Calculated properties

[r2SCAN+rVV10] SiCl4 adsorbed on bare InAs(110), coverage 0.64 per nm², reacted: split into SiCl3 (on As) and Cl (on In), 1 Si-Cl bond opened (remark: this method missed its lab check; other products may be lower): adsorption energy with surface reaction, referenced to the gas-phase molecule (exothermic negative) = -1.22 eV
[rev-vdW-DF2//r2SCAN+rVV10] a-SiO2 with a surface OH coverage of 4.1 per nm², reaction triazole → C2H2N3* + H* (by N-H scission, opening one of the surface's Si-O bonds; triazole = 1,2,4-triazole), 1.45 nm² of surface per supercell (remark: not checked against measurements; one patch of a glass that a learned potential made; the slab has a lower form): ΔE, separated reactants → adsorbed products = -0.01 eV
[r²SCAN] TiSi2 (Fddd), dissolved Sn, rich limits set by the pure elements or spontaneous vacancies, ignoring other compounds (remark: not checked against measurements): equilibrium interstitial diffusion activation energy Q in the Ti-rich limit, measured from its lowest-energy site = 4.79 eV, equilibrium interstitial diffusion activation energy Q in the Si-rich limit, measured from its lowest-energy site = 3.99 eV
[ωB97M-V//ωB97X-D3(BJ)] gaseous MoCp2Cl2⁻, doublet, in loosely held pieces, anion of: dichlorobis(cyclopentadienyl)molybdenum: relative electronic energy of the quartet state (doublet = 0) = 0.38 eV